Simulation summary

Task: estimate the r2SCAN+U result for Mn2TiO6 in P-31m.
Answer: bulk modulus 243 GPa

Task: estimate the r²SCAN result for tetragonal YC₂O₆ in #122.
Answer: largest atomic moment 0.13 μB, magnetisation 0.11 T, size of the spin polarisation at Fermi level 100 % and lead of parallel spins over the best other order 42 meV per magnetic atom